Computed values

[r2SCAN + T-matrix] rhombohedral GaInO₄Zn (space group R3m), substitutional Na on the Ga site, ordered host, defect in charge state -2 (remark: not checked against measurements; the defect's scattering is probably a little low; a charged defect's resonance can depend on the cell's size; the real, disordered material conducts heat much less well): first (lowest) phonon-scattering resonance frequency, from phase shifts, whether sharp or broad = 2.3 THz
[PBEsol (partly with r2SCAN force constants) + T-matrix] bixbyite In₂O₃, substitutional Ca on the In site, In site with C2 symmetry, charge state -1 (remark: not checked against measurements; the defect's scattering is probably a little low; a charged defect's resonance can depend on the cell's size): first (lowest) phonon-scattering resonance frequency, from phase shifts, whether sharp or broad = 4.6 THz
[r2SCAN + T-matrix] beta-N₄Si₃, Zn interstitial, charge state q = 0 (remark: not checked against measurements; this method makes the pure crystal's conductivity far too high; rough, as an atom is too loosely held to be harmonic): first (lowest) phonon-scattering resonance frequency, from phase shifts, whether sharp or broad = 0.92 THz
[HSE06 (partly with r2SCAN force constants) + T-matrix] MgO (space group Fm-3m), P on Mg's site, charge +3 (remark: not checked against measurements; the defect's scattering is probably a little low; a charged defect's resonance can depend on the cell's size): first (lowest) phonon-scattering resonance frequency, from phase shifts, whether sharp or broad = 11 THz
[r2SCAN + T-matrix] monoclinic HfO₂, substitutional Si on the Hf site, uncharged defect, silicon relaxed away from the ideal site (remark: not checked against measurements; the host's anharmonic force constants fit less well than usual): first (lowest) phonon-scattering resonance frequency, from phase shifts, whether sharp or broad = 4.4 THz
[r2SCAN + T-matrix] zinc-blende AsIn, substitutional N on the As site, charge state q = 0 (remark: not checked against measurements; the host's gap nearly or wholly closes in this functional): first (lowest) phonon-scattering resonance frequency, from phase shifts, whether sharp or broad = 1.9 THz
[r2SCAN + T-matrix] diamond cubic Si (space group Fd-3m), Pt interstitial, charge state q = 0 (remark: not checked against measurements; rough, as an atom is too loosely held to be harmonic): first (lowest) phonon-scattering resonance frequency, from phase shifts, whether sharp or broad = 0.47 THz
[HSE06 (partly with r2SCAN force constants) + T-matrix] zinc-blende CSi, substitutional In on the Si site, charge state -1 (remark: not checked against measurements; the defect's scattering is probably a little low; a charged defect's resonance can depend on the cell's size; from a small supercell, whose images affect the defect strongly): first (lowest) phonon-scattering resonance frequency, from phase shifts, whether sharp or broad = 4.5 THz